Computed values

Within mBJ, orthorhombic ordered Sn$_{0.75}$Ge$_{0.25}$O$_{2}$ (Pmmm) (+0.5% biaxial strain in the (010) plane) is found to have a conduction-band effective mass of 0.26 m_e.

Within SG4, triclinic C$_{6}$H$_{6}$N$_{2}$O$_{2}$S (P-1) is found to have a conduction-band effective mass of 2.54 m_e.

half-Heusler TiNiGe (F-43m) (+2.4% uniaxial strain along [111]) was studied in HLE16, where its conduction-band effective mass equals 0.81 m_e.

Within PBEsol, monoclinic ordered Rb$_{0.5}$Na$_{0.5}$Cu$_{2}$Cl$_{2}$I (Pm) is found to have a conduction-band effective mass of 0.35 m_e.

MgCN2 (R-3m) was studied in rev-vdW-DF2, where its conduction-band effective mass equals 0.95 m_e.

Within mTASK, tetragonal NaAu$_{3}$ZrTe$_{4}$ (P-42m) (remark: doubtful) is found to have a conduction-band effective mass of 2.74 m_e.

Zn4SSe3 (Amm2) (-1% uniaxial strain along [010]) was studied in r2SCAN, where its conduction-band effective mass equals 0.15 m_e.

Within BEEF-vdW, monoclinic BaSiSb$_{2}$O$_{8}$ (C2/m) (on the lattice of BaSiP2O8) is found to have a conduction-band effective mass of 0.43 m_e.

Within LDA, monoclinic Sr$_{2}$CaSn$_{3}$O$_{9}$ (Pm) is found to have a conduction-band effective mass of 0.40 m_e.

rhombohedral C$_{4}$F$_{6}$ (R-3m) (at 6 GPa) was studied in HSE06+D3 (remark: doubtful), where its conduction-band effective mass equals 3.13 m_e.

BaBe2ZnB2O6F2 (P-3, trigonal) (P = 2 GPa) was studied in r2SCAN, where its conduction-band effective mass equals 0.61 m_e.

rhombohedral B$_{5}$AlN$_{4}$P$_{2}$ (R3) (-1% biaxial strain in the (0001) plane) was studied in HSE06, where its conduction-band effective mass equals 0.64 m_e.

Within mTASK, tetragonal Sc$_{3}$O$_{4}$Br (P4/mmm) is found to have a conduction-band effective mass of 1.07 m_e.

Within PBEsol, tetragonal RbMg$_{4}$Sb$_{3}$ (P4/mmm) (-0.5% uniaxial strain along [001]) is found to have a conduction-band effective mass of 0.36 m_e.

normal spinel MgAl$_{2}$O$_{4}$ (-0.5% biaxial strain in the (110) plane) was studied in PBEsol, where its conduction-band effective mass equals 0.38 m_e.

tetragonal K$_{3}$AlF$_{6}$ (I4/mmm) was studied in HSE06, where its conduction-band effective mass equals 0.59 m_e.

monoclinic C$_{5}$FeO$_{5}$ (C2/c) was studied in HSE06, where its conduction-band effective mass equals 3.50 m_e.

Within rVV10, monoclinic C$_{28}$H$_{22}$O$_{2}$S$_{4}$ (P2$_{1}$/c) is found to have a conduction-band effective mass of 2.77 m_e.

tetragonal Cs$_{3}$CrO$_{8}$ (I-42m) was studied in PBEsol, where its conduction-band effective mass equals 3.25 m_e.

Within HSE06, tetragonal NaBaAgHfS$_{4}$ (I-4) (remark: doubtful) is found to have a conduction-band effective mass of 1.03 m_e.

Within LDA, tetragonal ordered Mg$_{0.25}$Cd$_{0.75}$Te (P-4m2) (on the lattice of MgZn3Te4) is found to have a conduction-band effective mass of 0.11 m_e.

Within PBEsol, SrCdS2O8 (R-3) is found to have a conduction-band effective mass of 0.57 m_e.

21R-SiC (R3m) (at 8 GPa) was studied in revTPSS, where its conduction-band effective mass equals 0.48 m_e. When SiC (α, wurtzite, P63mc) at ambient pressure is measured, the electron mass is 0.6 m_e.

Within HSE06, SrPbW2S8 (I-4) is found to have a conduction-band effective mass of 1.44 m_e.